Calculated properties

Calculations on NbGe (No. 198) with the RPA on formation and cohesion (on r²SCAN's orbitals) yield a cohesive energy E_coh from ACFDT-RPA of 5.83 eV atom⁻¹ and a formation energy from exact exchange plus RPA correlation (EXX+RPA) of -0.42 eV atom⁻¹.

With r²SCAN, we obtain for MgInF5 (No. 15) a net magnetic moment μ of 0.00 μ_B/atom.

With r²SCAN, we obtain for W3OsC2 (No. 187) a cell volume per atom of 12.0 Å³/atom.

Calculations on SiI4 (No. 121) with r²SCAN yield a crystal density of 3.69 g cm⁻³, a decomposition energy (negative if stable) of -89 meV/atom and a cohesive energy Ec of 2.37 eV atom⁻¹. In experiments on SiI4 (Pa-3), the density is 4.2 g/cm³ and the cohesive energy is 2.18 eV per atom (heats of formation).

With r²SCAN+rVV10, we obtain for Tl2WO6 (No. 150) a calculated band gap of 1.60 eV.

With r²SCAN+rVV10, we obtain for Cu3SnO4 (No. 58) a cell volume per atom of 12.3 Å³/atom.

With r²SCAN, we obtain for Mn3RhH (No. 115) a cell volume per atom of 11.7 Å³/atom.

Calculations on Cs5Au5HgBi4 (No. 10) with r²SCAN yield a ΔHf of -0.41 eV atom⁻¹.

Calculations on MgNiO2 (Pnnm) with r²SCAN+U yield a maximum atomic magnetic moment μ_max of 1.65 μB, a magnetic polarization J of 0.00 T and an energetic preference for ferromagnetism over the lowest-lying alternative ordering of -59.4 meV per magnetic atom.

Calculations on CoInSn2 (No. 65) with r²SCAN yield a maximum atomic magnetic moment μ_max of 0.94 μB, a magnetic polarization J of 0.00 T, a magnitude of the spin polarisation of the Fermi-level density of states of 0.00 % and an energetic preference for ferromagnetism over the lowest-lying alternative ordering of -17.9 meV per magnetic atom.

Calculations on Zr2SnO5 (No. 14) with r²SCAN+rVV10 yield a crystal density of 6.04 g cm⁻³, a decomposition energy (negative if stable) of 25 meV/atom and a cohesive energy Ec of 6.90 eV atom⁻¹.

Calculations on Co2B6O9F3(NO3) (R-3) with r²SCAN+U+rVV10 yield a crystal density of 3.36 g cm⁻³ and a decomposition energy (negative if stable) of 13 meV/atom.

Calculations on the (110) face of Zr4V3CrAs4 (No. 6) with r²SCAN yield a surface energy σ of 1.83 J m-2.

With r²SCAN, we obtain for LiB2CN (Pnma) a modulus of rigidity of 168 GPa and an E of 410 GPa.

Calculations on suredaite (PbSnS3) with HSE06 yield a calculated band gap of 1.60 eV. Measurements on it find a band gap of 1.05 eV (orthorhombic).

Calculations on Ba2PtHfO6 (Fm-3m) with r²SCAN yield a net magnetic moment μ of 0.00 μ_B/atom.

With PBEsol+DMFT at 600 K with a fixed double counting, we obtain for YMgPd (No. 189) a spectral weight on magnetic ions normalised to the total at the poorer edge of the DMFT energy gap, assigned 0 if there is no gap or a broad band sets it of 0.00 %.

Calculations on Na5RuO4 (No. 12) with r²SCAN yield a crystal density of 3.25 g cm⁻³, a decomposition energy (negative if stable) of -6 meV/atom and a cohesive energy Ec of 3.73 eV atom⁻¹.

With r²SCAN+rVV10, we obtain for Au7As3 (Cmc21) (no spin) a cell volume per atom of 19.4 Å³/atom.

Calculations on Mn3CoGe4 (No. 146) with r²SCAN yield a net magnetic moment μ of 1.05 μ_B/atom.

With r²SCAN, we obtain for the (101) surface of Li2BaSn (Pmmn) an IP of 2.94 eV.

Calculations on LiCo6P4 (P-6m2) with r²SCAN yield a cell volume per atom of 11.0 Å³/atom.

With r²SCAN, we obtain for La2Cr2B3 (No. 51) a net magnetic moment μ of 0.00 μ_B/atom.

Calculations on RuCu3Si3 (No. 146) with r²SCAN yield a net magnetic moment μ of 0.00 μ_B/atom.